Computed values

(Ca, V)-codoped w-AlN with Ca on 33.3% and V on 16.7% of cation sites, stress-free, one quasi-random Al24Ca16V8N48 cell / r2SCAN+rVV10 / mean Bader charge on Al atoms: 2.47 e / mean Bader charge on V atoms: 1.94 e / mean Bader charge on Ca atoms: 1.44 e / mean Bader charge on N atoms: -2.04 e
gaseous TaOF3 / PBE0-D3(BJ) / μ: 1.81 D / HOMO level: -10.31 eV / calculated HOMO/LUMO gap, ΔEH-L: 8.76 eV / zero-point correction: 25.2 kJ mol⁻¹ / absolute entropy at 298 K (standard state): 327 J/(mol K) / harmonic vibrational frequency of the most intense IR band: 699 cm-1
Mo (110), bare, reaction [C4H9S]* + Mo(CO)6 → [C4H9S]Mo(CO)5* + CO at a full inhibitor layer of butanethiol (bound by BuSH → C4H9S* + ½ H2; 5.9 per nm²), 1.54 nm² cell, gas at 10 Pa / transition-state theory on optB88-vdW//r2SCAN+rVV10 (remark: not checked against measurements; a structure isn't fully relaxed; from a constrained structure, not a true saddle; with estimated vibrations) / log k (base 10, k in s⁻¹) for the surface reaction from the adsorbed state at 250 °C: -42.4
gas-phase reaction MgCp(NMe2) → MgCp + NMe2 / a collision-limit estimate on r2SCAN-D4//PBE0-D3(BJ) (remark: not checked against measurements) / log₁₀ of the upper-bound high-pressure-limit rate coefficient in s⁻¹ at 200 °C: -8.9 / log₁₀ of the upper-bound high-pressure-limit rate coefficient in s⁻¹ at 300 °C: -4.0 / log₁₀ of the upper-bound high-pressure-limit rate coefficient in s⁻¹ at 400 °C: -0.6
the gas-phase abstraction MoI4 + H → MoI3 + HI / r2SCAN-D4//ωB97X-D3(BJ) (remark: the same calculation in ωB97M-V missed its lab check on activation energies; a lower saddle may exist) / enthalpy of activation at 298 K relative to the separated reactants on the quartet path: -58.5 kJ mol⁻¹
gas-phase reaction ZnEt2(NMe3) → ZnEt2 + NMe3 / PBE0-D3(BJ) / Zn-N bond length to the leaving ligand in the reactant: 2.379 angstrom / sum of Wiberg-Mayer bond orders to the leaving ligand: 0.08 / inverse compliance constant of the breaking bond: 24 N/m / Bader fragment charge of the leaving ligand before dissociation: 0.06 e / De (frozen fragment geometries): 57 kJ mol⁻¹
isolated neutral K–Ge diatomic system, lowest electronic state found, relative to the separate atoms / scalar-relativistic MP2 (remark: not checked against measurements) / E_int at R = 0.2 Å: 11247.0 eV / E_int at R = 0.25 Å: 6870.9 eV / E_int at R = 0.3 Å: 4441.4 eV / E_int at R = 0.35 Å: 3031.5 eV / E_int at R = 0.4 Å: 2169.9 eV / E_int at R = 0.45 Å: 1596.2 eV
wurtzite ZnO [P63mc], vacancy of O next to a vacancy of Zn, in its lowest form at each charge / HSEsol (remark: not checked against measurements) / algebraically smallest eigenvalue of Pij, the elastic dipole tensor, in the +1 charge state with EF at the valence-band edge (positive if the crystal expands): 8.7 eV / P2 (principal elastic dipole components ordered P1 ≤ P2 ≤ P3, positive = expansive), q = +1, EF = E_VBM: 10.0 eV / largest principal elastic dipole component, q = +1, Fermi level referenced to and set at the VBM (positive sign for lattice dilation): 11.6 eV
an isolated pair of neutral H and Ne atoms, lowest electronic state found, relative to the separate atoms / scalar-relativistic ωB97M-V (remark: not checked against measurements) / E_int at R = 0.6 Å: 13.96 eV / E_int at R = 0.7 Å: 8.712 eV / E_int at R = 0.8 Å: 6.045 eV / E_int at R = 0.9 Å: 4.479 eV / E_int at R = 1 Å: 3.404 eV / E_int at R = 1.1 Å: 2.592 eV
tetragonal (P42/nmc) ZrO2:Ta,N with Ta at a cation-site fraction of 6.25% and N at an anion-site fraction of 3.12%, stress-free, one quasi-random Zr30Ta2O62N2 cell / r2SCAN+rVV10 (remark: not checked against measurements) / shortest pseudocubic lattice parameter: 5.080 angstrom / length of the middle pseudocubic axis: 5.081 angstrom / max(apc, bpc, cpc): 5.213 angstrom
amorphous InGaZnO4 (cooled at 270 K/ps), O atom (bonded to 1 Ga and 2 Zn; 3.49 Å from the defect) at an O vacancy (charge 0; the missing O was bonded to 1 In, 1 Ga and 2 Zn; nearest metals In at 1.6 Å, Zn at 1.8 Å, Ga at 2.3 Å, Zn at 2.8 Å and Ga at 3.4 Å) / LAK on r2SCAN geometries (remark: such values missed their lab check; a learned potential made the glass) / ¹⁷O C_Q: 3.86 MHz
amorphous MoO3 with 4.1 OH per nm² (a model of molybdenum's native oxide), reaction butanal → butanal* (bound by its C and its O), 1.46 nm² cell, gas at 10 Pa / transition-state theory on rev-vdW-DF2//r2SCAN+rVV10 (remark: this method missed its lab check on sticking probabilities; a lower path may exist; one patch of a glass that a learned potential made; with estimated vibrations) / log k (base 10, k in s⁻¹) for the surface reaction from the adsorbed state at 250 °C: 0.4
(Be, Si)-codoped w-GaN with Be on 25% and Si on 25% of cation sites, stress-free, one quasi-random Ga24Be12Si12N48 cell / HSE (remark: not checked against measurements) / longitudinal bulk acoustic wave velocity along the c axis, open circuit: 9.31 km s⁻¹
amorphous HfO2 on amorphous SiO2, added Ti atom (bonded to 6 O at 1.88 to 2.39 Å; at the interface) at Ti on Hf's site (charge -1; spin moment 1 μB; at the interface) in a stack / HSE06 ΔSCF (remark: atoms' shifts narrowly missed their lab check; one small model of the interface; the mean of any spin-split line; includes a wider rearrangement of the stack) / Ti 2p3/2 core-electron binding energy (CEBE) relative to Ev of amorphous HfO2, after one-point calibration to experiment: 454.26 eV
Cu2O(100) with 5.6 bridging OH/nm² (model of native copper oxide), reaction [C4H9S]* + Ru(EtCp)2 → EtCp* + [C4H9S]Ru(EtCp) (Ru(EtCp)2 = bis(ethylcyclopentadienyl)ruthenium) at a full inhibitor layer of butanethiol (bound by BuSH + OH* → C4H9S* + H2O; 5.6 per nm²), less one molecule per cell,, 1.43 nm² cell, gas at 10 Pa / transition-state theory on optB88-vdW//r2SCAN+rVV10 (remark: not checked against measurements; a structure isn't fully relaxed; a surface atom is drawn up, over an unknown barrier; from a constrained structure, not a true saddle; with estimated vibrations) / Arrhenius Ea of the reaction from the adsorbed state at 250 °C: 5.05 eV / log k (base 10, k in s⁻¹) for the surface reaction from the adsorbed state at 250 °C: -34.6 / log10 of the reactive sticking coefficient at 250 °C: -44.8
HfF3(NH2)(g) dissociating to HfF3(g) and NH2(g) / B2GP-PLYP-D3(BJ)//ωB97X-D3(BJ) (remark: not checked against measurements) / energy required to break the bond at T = 0 K: 4.63 eV
a 5-atom Sb cluster on bare β-Mo2N(001), lowest heaped or upright form / GGA-PBEsol / closest Sb···Sb contact within the cluster: 2.76 angstrom / shortest distance to a surface Mo atom: 2.77 angstrom / net atomic charge summed over the cluster, Bader method: -0.75 e / Σm_Hirshfeld over the cluster atoms (spin only): 0.0 Bohr magnetons / cluster–support adhesion energy, E_adh (gas-phase cluster fixed in the adsorbed geometry as reference, positive for binding): 11.34 eV
tetragonal (P42/nmc) Hf0.5Zr0.5O2 with La on 6.25% of the cation sites and compensating vacancies on 1.56% of the O sites, clamped to the polar phase's (111) plane at 0% biaxial strain, in its own lowest orientation, one quasi-random Hf15Zr15La2O63 cell / r2SCAN+rVV10 (remark: the tetragonal cell is distorted, and is tetragonal only on average) / mass density: 8.105 g/cm³ / effective frequency of the polar lattice vibrations: 217 cm-1
SiH2 adsorbed on hydroxylated anatase TiO2(001), with 4.7 terminal OH per nm², coverage 0.78 per nm², intact / RPBE-D3//r2SCAN+rVV10 (remark: not checked against measurements; the gap nearly closes, so it's sensitive to the cell and method; the real surface's reconstruction is left out; a bond of the surface opens) / adsorption energy (negative if bound): -3.79 eV
Si(111) terminated with one H per outermost Si atom, etch step (*Si)3SiH + HCl(g) → (*Si)3SiCl + H2(g) (HCl replacing H), 1.15 nm² cell / transition-state theory on ωB97M-V//r2SCAN+rVV10 with a CCSD(T) cluster correction (remark: r2SCAN+rVV10 missed its lab check on barriers) / log10 r (r in s⁻¹ per free site) from the gas phase at 1 Torr, 25 °C: -22.2 / log10 r (r in s⁻¹ per free site) from the gas phase at 1 Torr, 250 °C: -11.3 / log10 r (r in s⁻¹ per free site) from the gas phase at 1 Torr, 600 °C: -5.4 / log10 of the rate constant (s⁻¹) from the adsorbed state at 25 °C: -15.0
anti-aligned bilayer PtSe2 under interlayer sliding (initial stacking AbC AcB, final stacking AbC BaC), sites lettered from the bottom, anions in capitals / r2SCAN+rVV10 (remark: not checked against measurements) / single-layer 2D elastic constant C11: 81.9 N/m / single-layer 2D elastic constant C12: 22.9 N/m
amorphous indium-zinc oxide (1:2 In:Zn), Zn atom (neighbours O at 1.89, 1.95 and 1.99 Å; nearest metal Zn at 2.58 Å; 1.8 Å from the defect) with the most spin in its sphere at an O vacancy (charge +1; the missing O was bonded to 3 In and 2 Zn; nearest metals Zn at 1.8 Å, In at 2.2 Å, In at 2.4 Å, Zn at 2.5 Å and In at 2.7 Å) / HSE06 on r2SCAN geometries (remark: a learned potential made the glass; it may ionize in a larger cell; this form is never the stable one in HSE06) / spin-up minus spin-down s-electron count in the atomic PAW sphere: 0.049 electrons / p-projected spin density integrated over the atomic PAW sphere: 0.050 electrons / nd↑ − nd↓ in the atom's PAW sphere: 0.001 electrons
zinc-blende Ge0.5Si0.5, boron dopant on a germanium site (B(Ge)), ordered model, charge -1, no free-carrier scattering / r2SCAN + T-matrix and Boltzmann transport (remark: this method missed its lab check on dopants that give free carriers; the real, disordered material conducts heat much less well) / lattice thermal conductivity at 300 K for a defect concentration of 1 × 10¹⁷ cm⁻³: 128 W/m-K / 300 K lattice thermal conductivity at a defect density of 1E18 cm-3: 127 W/m-K / 300 K lattice thermal conductivity at a defect density of 1E19 cm-3: 117 W/m-K / 300 K lattice thermal conductivity at a defect density of 1E20 cm-3: 76.5 W/m-K / lattice thermal conductivity (LTC) with 1 × 10^21 defects/cm^3 at T = 300 K: 29.5 W/m-K
titanium-doped ZrO2 in the polar Pca2_1 phase, Ti on 6.25% of cation sites, clamped to the polar phase's (001) plane at -2% biaxial strain, in its own lowest orientation, one quasi-random Zr30Ti2O64 cell / HSE06 on r2SCAN+rVV10 geometries (remark: not checked against measurements) / ΔE_HOMO relative to the polar Pca2_1 film, aligned at the anions: -0.04 eV / conduction-band-minimum shift from the polar Pca21 film's value, anion-aligned: -0.07 eV